At the rVV10 level, Ti2TaNbN4 in Pmm2 (on the lattice of Zr2TaNbN4) shows a D(E) averaged from about 0.2 eV below to about 0.2 eV above EF of 0.497 states/eV per atom.
At the MACE-MPA-0 (machine-learned potential) level, RbScSiO4 in P63 shows a second-order elastic constant C44 of 19.31 GPa, an isotropic Poisson ratio (VRH) of 0.250, an aggregate compressional wave velocity VP of 4.863 km/s, a vt (polycrystal) of 2.807 km/s and a θD from the mean sound velocity of 352.9 K.
At the LDA level, Na2MnF4 in I4/mmm shows a formation energy from the elements of -2.63 eV per atom.
At the PBE level, YSc2AlN4 in P2/m shows a theoretical bandgap of 0.31 eV.